First-principles data

[GGA-PBEsol] In1 O4 Ta1 (space group No. 109), neutral O monovacancy (V_O) (next to 2 In and 1 Ta), 24-atom simulation cell: median optical transition energy E_med = 5.814 eV
[PBEsol+D3(BJ)] Al6 Ge5 (space group No. 167), Sn replacing Al (Sn_Al), 1 out of 24 (remark: doubtful: it includes the strain energy of another functional's geometry): substitutional energy = 0.58 eV
[r²SCAN] Pd1 Ru3 Sc4 (space group No. 123), Cu replacing Pd (Cu_Pd), 1 out of 4: substitutional energy = 1.21 eV
[HSE] Ir1 La1 Sr1 (space group No. 11): density of states within about 0.4 eV of the Fermi energy = 0.428 states/eV per atom
[HSE06+D3] F2 O1 V1 (space group No. 44): largest atomic spin magnetic moment = 1.076 μB
[r²SCAN] As2 Ca1 Ru2 (space group No. 139), Sn replacing As (Sn_As), 1 out of 10: density of states within about 0.4 eV of the Fermi energy = 0.341 states/eV per atom
[PBEsol+D3(BJ)] Al4 La2 Mg1 Zn3 (space group No. 115), neutral Al monovacancy (V_Al) (site 3 of 3), 30-atom supercell, referenced to the pure elements (remark: doubtful: it includes the strain energy of another functional's geometry): formation enthalpy = 1.30 eV
[HSE] Sr4Zn3Si (space group Pmm2), neutral H interstitial, 32-atom cell: density of states within about 0.4 eV of the Fermi energy = 0.541 states/eV per atom
[rSCAN] Si7 Sn5 (space group No. 25), neutral Si monovacancy (V_Si) (site 3 of 7), 24-atom simulation cell (remark: doubtful): net μ_spin per cell = 0.211 μB, largest atomic spin magnetic moment = 0.045 μB
[r2SCAN+D3(BJ)-ATM] B2 RuSi, Re replacing Si (Re_Si), 1 out of 16: substitutional energy = 3.59 eV
[PBEsol+DMFT] C1 Nb1 Ta1 (space group No. 156), vanadium replacing Nb, 16.7% V substitution: largest persistent d-electron local moment in the paramagnet = 0.138 μB, highest instantaneous on-site magnetic moment of the d electrons = 1.795 μB
[HSE] RuZnSn4 (space group I4/mcm) (remark: doubtful): density of states within about 0.4 eV of the Fermi energy = 0.222 states/eV per atom
[PET-OMat-S (machine-learned potential)] Mo1 Ni5 (space group No. 65), Pd replacing Ni (Pd_Ni) (site 3 of 3), 1 out of 30: substitutional energy = 0.13 eV
[HSE] Ge2 Pt1 Zr2 (space group No. 127), (100) surface plane, t_film = 6.5 Å: ionisation energy = 3.90 eV
[HSE] Bi1 In3 Sn1 (space group No. 12) (remark: doubtful): density of states within about 0.2 eV of the Fermi energy = 0.408 states/eV per atom
[HSE12s] Cu3 Pt3 Ti2 (space group No. 155), (10-10) surface plane, t_film = 4.0 Å: electron work function = 4.25 eV